DFT results

At the r2SCAN+rVV10 with HSE06 band edges level, the P6/mmm TaB$_2$(0001)/6H SiC(0001)B interface (remark: this method failed a lab check: a barrier's change between two metals on one substrate) shows an electron Schottky barrier of 0.61 eV and a hole Schottky barrier of 2.31 eV.
At the r2SCAN+rVV10 with HSE06 band edges level, the P2$_1$/m MoTe$_2$(001)/C2/c ZnSiO$_3$(110) interface (remark: this method failed a lab check: a barrier's change between two metals on one substrate) shows an electron Schottky barrier of 1.68 eV and a hole Schottky barrier of 3.87 eV.